DFT results

Task: estimate the HSE06 on r²SCAN+rVV10 geometries result for Sc-doped wurtzite AlN with Sc on 8.33% of cation sites (film orientation (0001), biaxial strain +2%, one Al44Sc4N48 SQS, switching path: uniform, via layered hexagonal).
Answer: calculated band gap (at the transition state) 3.90 eV

Task: estimate the LAK on r²SCAN geometries result for an In atom (neighbours O at 2.15, 2.15, 2.15, 2.16 and 2.17 Å; nearest metal Zn at 2.94 Å; 4.52 Å from the defect) at an O vacancy holding one H (charge 0; as H on metal; the missing O was bonded to 2 In and 1 Zn; nearest metals Zn at 1.8 Å, In at 2.1 Å, In at 2.4 Å, Zn at 2.9 Å and Ga at 3.6 Å) in a-InGaZnO (In:Ga:Zn = 2:1:2) (remark: a learned potential made the glass; this form is never the stable one in HSE06).
Answer: net s spin on the atom (in its PAW sphere) 0.001 electrons, net p spin on the atom (in its PAW sphere) 0.000 electrons and net d spin on the atom (in its PAW sphere) 0.001 electrons

Task: estimate the ωB97M-V/SMD//B3LYP-D4 result for aqueous-phase F⁻-induced Si–O cleavage of the borosilicate glass model SiF3–OB(OH)2 (associative pathway, 3 additional explicit waters, etchant concentration 1 mol/L) (remark: this method missed its lab check; the change with temperature is unreliable).
Answer: Gibbs energy barrier at 80 °C (largest rise from the reactants or any minimum reached first) 41.0 kJ/mol and log10 of the Eyring rate per bond in s⁻¹ (80 °C, 1 mol/L of etchant) 6.8

Task: estimate the DFT-r2SCAN result for a P-for-Ga substitution (P_{Ga}) in beta-Ga2O3 (charge +2, at a 4-fold site of Ga, Cs symmetry, local vibrational mode: the highest of 4).
Answer: share of the mode's kinetic energy (on the defect's P) 0.43, share of the mode's kinetic energy (on an O 1.55 Å from the defect's P, the higher in share of 2 such) 0.34 and share of the mode's kinetic energy (on an O 1.55 Å from the defect's P, the lower in share of 2 such) 0.18

Task: estimate the DFT-r2SCAN result for interstitial hydrogen in amorphous indium gallium zinc oxide (In:Ga:Zn = 10:1:1) (charge +1, hydroxyl O bonded to In at 2.24, 2.29 and 2.34 Å, next O at 2.4 Å from H) (remark: a learned potential made the glass; this method's wavenumbers just missed their lab check).
Answer: harmonic O-H stretch wavenumber 3624 cm-1, O-H bond length 0.974 Å and Bader charge of H 0.58 e

Q: What does r²SCAN+rVV10 give for Si0.5Ge0.5(100)-(2×1) with H-capped dimers (one H per dimer atom) and adsorbed MoO2Cl2 (undissociated, 0.82 molecules/nm²) (remark: one random arrangement of the alloy; at best metastable, as a reacted form is lower in r2SCAN+rVV10)?
A: The deformation energy of the surface is 0.02 eV, the deformation energy of the adsorbate is 0.03 eV, the interaction energy of the deformed adsorbate and surface is -0.52 eV, the nonlocal dispersion term of the adsorption energy is -0.33 eV, the zero-point energy change on adsorption is 0.01 eV and the highest harmonic wavenumber of the adsorbate is 1019 cm-1.

Task: estimate the rev-vdW-DF2 result for an ordered monolayer of the thiol C11H24OS (R-SH → RS* + ½ H2, R = 11-hydroxyundecyl) on bare Cu(100) surface (5.26 molecules/nm², 2 per cell) (remark: this kind of calculation missed its lab check; without the metal adatoms that real thiolates bind).
Answer: monolayer thickness (from the uncoated surface's top atom to the molecules', not counting H) 15.5 Å

Q: What does DFT-HSE06 give for an O vacancy near the SiO2/GaN interface, polar faces of GaN (1.2 Å into the amorphous SiO2 from interface 1, the Ga face, (0001), of GaN against SiO2, total charge +1, reaction: H in the O vacancy → the vacancy + H on a nearby anion) (remark: one path at one site in one model; not checked against measurements)?
A: The forward barrier is 2.45 eV.

Task: estimate the r²SCAN+rVV10 result for W(110) with 25% of its top-layer atoms replaced by Au (remark: the added element's arrangement is assumed).
Answer: d-band centre of top-layer Au relative to the Fermi level -4.18 eV and d-band centre of top-layer W relative to the Fermi level -0.02 eV

Task: estimate the DFT-PBEsol result for the band of the umbrella of CH3 bonded to Si (3 modes per cell) at the reacting site after the step O-H* + SiMe3(NMe2) → O-SiMe3* + HNMe2 on hydroxylated MgO(111), with 13.1 bridging OH per nm² (0.9 nm² supercell) (remark: not checked against measurements; the product may have lower forms; rough, from few k-points).
Answer: infrared intensity (per cell, summed over both in-plane directions) 100 km/mol

Q: What does HISS give for an As_2O≡Ga• centre near the interface of Al2O3 on Ga-terminated GaAs(001) (0.8 Å into the GaAs from interface 1, the upper cation-terminated (001) face of GaAs against Al2O3, total charge 0, reaction: Ga-H + HF → Ga-F + H2) (remark: one path at one site in one model; the products have a lower arrangement; not checked against measurements)?
A: The energy of the final state relative to the neutral passivated site alone and HF in the gas is -0.40 eV.

Task: estimate the PBEsol ΔSCF on r²SCAN+rVV10 geometries result for a C atom (bonded to 3 H and N; one of 2 alike) of intact adsorbed SiH3(NMe2) on pristine p(2×2)-reconstructed Si(100) with buckled dimers (0.85 nm⁻² coverage) (remark: its lab check passed, but had no case like this; at best metastable, as a reacted form is lower).
Answer: core-level C 1s binding energy (from the vacuum level of the adsorbate-free surface, calibrated to one measured line) 290.88 eV

Task: estimate the RPBE on r²SCAN geometries result for Ru on Al's site in CuAl2 [I4/mcm] (rich limits set by the pure elements or spontaneous vacancies, ignoring other compounds) (remark: not checked against measurements).
Answer: solution energy (Cu-rich, Ru from bulk Ru) -0.02 eV and solution energy (Al-rich, Ru from bulk Ru) 0.21 eV

Task: estimate the r²SCAN+rVV10 result for polar orthorhombic (Pca21) HfO2 with Zr on 50% of the cation sites, with the dopants filling adjacent cation planes in turn, normal to the polar phase's b axis (stress-free, Hf16Zr16O64 cell, single domain, axis 1 the long one and 3 along the polarization as counted from fluorite) (remark: not checked against measurements).
Answer: piezoelectric constant d33 -2.4 pm/V, piezoelectric constant d31 -2.4 pm/V, piezoelectric constant d32 -2.4 pm/V, piezoelectric constant d15 -2.5 pm/V, piezoelectric constant d24 7.3 pm/V and piezoelectric constant d33,f of a clamped film (along c) -3.91 pm/V

Task: estimate the transition-state theory on optB88-vdW//r²SCAN+rVV10 result for the reaction O-H* + HfCp2Me2 → O-Hf(C5H5)2Me* + CH4 (HfCp2Me2 = bis(cyclopentadienyl)dimethylhafnium) on hydroxylated monoclinic ZrO2(-111) with 4.5 bridging OH nm⁻² (supercell area 1.33 nm², p_gas = 10 Pa) (remark: r2SCAN+rVV10 missed its lab check on sticking probabilities).
Answer: log10 of the reverse rate constant in s⁻¹ (250 °C) -8.3 and log10 of the reaction probability per collision (250 °C) -0.2

Q: What does PW6B95-D3(BJ)//ωB97X-D3(BJ) (ωB97X-V for some structures) give for the gas-phase silylation Ru(Me-amd)2(CO)2 + SiH4 → Ru(Me-amd)(SiH3)(CO)2 + HMe-amd (HMe-amd: N,N'-dimethylacetamidine, Me-amd: N,N'-dimethylacetamidinate) (remark: not checked against measurements)?
A: The reaction enthalpy at 298 K is 2.2 kJ/mol.

Q: What does DFT-HSE06 give for a Ti-for-Cd substitution (Ti_{Cd}) in hawleyite (CdS) (remark: this method missed its lab check on levels)?
A: The emission width at 300 K (electron capture at charge +2) is 0.43 eV.

Task: estimate the rev-vdW-DF2 result for an adlayer of atomic Ta on N-terminated ε-TaN(10-11) (1.12 nm² cell) (remark: not checked against measurements).
Answer: mean formation energy per adsorbate (0.9 per nm², against Ta(s)) 1.59 eV and mean formation energy per adsorbate (14.3 per nm², against Ta(s)) 0.45 eV

Task: estimate the DFT-PBEsol result for randomly distributed Ir_Si substitutional defects in iridium silicide IrSi [Pnma] (6% of Si sites, equivalent to 3.0 per 100 total lattice sites) (remark: a cell changed shape, which a film might not allow).
Answer: density 13.4 g/cm³ and volume change from the perfect crystal with as many sites (uncertain by 0.5 points or more) 1.4 %

Task: estimate the r²SCAN+rVV10 result for Sc-doped tetragonal (P42/nmc) ZrO2 with Sc on 12.5% of cation sites and compensating vacancies on 3.12% of O sites (fully relaxed, single Zr28Sc4O62 SQS) (remark: not checked against measurements).
Answer: mean optical permittivity 5.02

Q: What does rev-vdW-DF2//r²SCAN+rVV10 give for the reaction C4H10O3P* + H2O → BuPO3H2 + OH* at a full inhibitor layer of butylphosphonic acid (bound by BuPO3H2 + OH* → PC4H10O3* + H2O; 3.3 per nm²) on amorphous HfO2 with 6.7 OH per 100 Å² of surface (1.19 nm² surface unit cell) (remark: r2SCAN+rVV10 missed its lab check on layers' densities and losses; includes a rearrangement of the surface; one patch of a glass that a learned potential made; the saddle may be that of another motion)?
A: The activation barrier (from the adsorbed state) is 0.87 eV.

Q: What does ωB97M-V//ωB97X-D3(BJ) give for gaseous WCp (name: (cyclopentadienyl)tungsten) (remark: a ground state's spin is unsure)?
A: The W 6s share of the extra electron's orbital in the relaxed anion is 71 %, the W 5d share of the extra electron's orbital in the relaxed anion is 14 %, the share of the extra electron's orbital in the relaxed anion that lies outside the free atoms' occupied shells is 12 % and the root-mean-square radius of the extra electron's orbital in the relaxed anion is 2.3 Å.

Task: estimate the HSE06 on r²SCAN+rVV10 geometries result for a free-standing Hf0.5Zr0.5O2 slab (parent phase: tetragonal P42/nmc, orientation: (001), cation layers: 6) (indices based on a 3.6 × 3.6 × 5.2 Å unit cell, layered Hf/Zr ordering, 2 adsorbed HF per face, 26 Å² surface cell) (remark: not checked against measurements; it may have no barrier to the lower form; only metastable).
Answer: surface energy (mean of both faces, relative to the crystal and free HF at 0 K) -0.47 J/m2, energy relative to the bulk monoclinic (P21/c) phase and free HF at 0 K -1.5 meV per cation and energy change from the bare film (per HF taken up, negative if favorable) -1.416 eV

Q: What does r²SCAN+rVV10 give for (Ca, Hf)-codoped w-AlN with Ca on 16.7% and Hf on 16.7% of cation sites ((0001) epitaxial film, +1% biaxial strain, alloy modeled by one Al32Ca8Hf8N48 SQS) (remark: not checked against measurements)?
A: The static permittivity perpendicular to c (at fixed strain) is 9.80 and the static permittivity along c (at fixed strain) is 12.84.